First-principles data

According to LAK on r2SCAN geometries, a metal with a share of the trapped electrons at an O vacancy holding one H (charge -1; with two electrons trapped on metals) in amorphous mixed oxide of indium, gallium and zinc in the atomic proportions 2:1:2 (remark: such values missed their lab check, which had only other elements; a learned potential made the glass; most sites may ionize in a larger cell; some sites aren't minima in HSE06; some sites include a lasting rearrangement of the glass; most sites are probably less stable than at charge +1) has a size of the quadrupole coupling C_Q of ¹¹⁵In (mean over 28 sites where that is In) of 267 MHz, a size of the quadrupole coupling C_Q of ¹¹⁵In (lowest of 28 sites where that is In) of 94 MHz, a size of the quadrupole coupling C_Q of ¹¹⁵In (highest of 28 sites where that is In) of 462 MHz, a scatter (1σ) of the size of the quadrupole coupling C_Q of ¹¹⁵In (over 28 sites where that is In) of 87 MHz, a size of the quadrupole coupling C_Q of ¹¹⁵In (mean over the 6 sites where it's bonded to 3 O) of 323 MHz and a size of the quadrupole coupling C_Q of ¹¹⁵In (mean over the 13 sites where it's bonded to 4 O) of 257 MHz.